* gaseous Y(MeCp)2, name: bis(methylcyclopentadienyl)yttrium: binary-encounter-Bethe (BEB) theory on Hartree-Fock orbitals with an ωB97M-V threshold (remark: not checked against measurements; Hartree-Fock's electronic state may differ from DFT's) electron-impact ionization rate coefficient (Maxwellian electrons, kT = 2 eV) 6.5e-15 m³/s, electron-impact ionization rate coefficient (Maxwellian electrons, kT = 3 eV) 2.2e-14 m³/s, electron-impact ionization rate coefficient (Maxwellian electrons, kT = 5 eV) 7.7e-14 m³/s, electron-impact ionization rate coefficient (Maxwellian electrons, kT = 10 eV) 2.7e-13 m³/s
* non-crystalline InGaZnO4 formed by cooling at 3 kelvin per picosecond, In atom (bonded to 6 O at 2.03 to 2.34 Å), quenched sample no. 4, free of defects: r2SCAN with semicore states (remark: such values missed their lab check, which had only other elements; a learned potential made the glass) quadrupole coupling C_Q of ¹¹⁵In -374 MHz
* Ru in place of one Si atom 3.8 Å below the Co/Si-terminated CoSi2(110) surface: RPBE on rescaled rev-vdW-DF2 geometries (remark: the same calculation in rev-vdW-DF2 missed its lab check on pure metals) substitution energy (Ru taken from solid Ru, Si returned to solid Si) 0.76 eV
* antiparallel bilayer of CdI2-type CaCl2 on InSe in AbbA BaC stacking, anion positions in capital letters, lowest plane first, strained to remove the lattice mismatch: rev-vdW-DF2 (remark: not checked against measurements; sensitive to the choice of valence shells) interlayer spacing between the facing atomic planes 3.052 Å